compound & symmetry & theory & remark & ΔH$_{mix}$ relative to In$_{5}$AlSb$_{6}$ (Pm) and Ga$_{5}$AlSb$_{6}$ (Pm) [meV/atom] \\
\hline
In$_{2}$Ga$_{3}$AlSb$_{6}$ & Pm, monoclinic & PBE0 & doubtful: it includes the strain energy of another functional's geometry & 12.74 \\